First-principles data

alpha-quartz SiO2 in P3221, S on O's site next to interstitial F, charge +1, atom: S with 1 F at 1.63 Å and 2 Si at 2.22 to 2.23 Å, part of the defect | r²SCAN ΔSCF (remark: such values missed their lab check, which had only other elements; less sure, as charge may have moved towards the hole) | core-level S 2p binding-energy shift (relative to S on O's site at charge 0) 4.60 eV | final-state (screening) part of the S 2p shift (relative to S on O's site at charge 0) -0.15 eV
amorphous InGaZnO4 generated with a cooling rate of 3 K/ps, In atom (bonded to 5 O and 1 H; to 6 O without the defect; 2.27 Å from the defect) at an O vacancy holding two H (charge +2; as one H on metal and a hydroxyl; the missing O was bonded to 2 In and 1 Ga; nearest metals Ga at 1.9 Å, In at 2.0 Å, In at 2.3 Å, Ga at 3.3 Å and Zn at 3.6 Å) | HSE06 on r²SCAN geometries (remark: such values missed their lab check, which had only other elements; a learned potential made the glass) | quadrupole coupling C_Q of ¹¹⁵In 268 MHz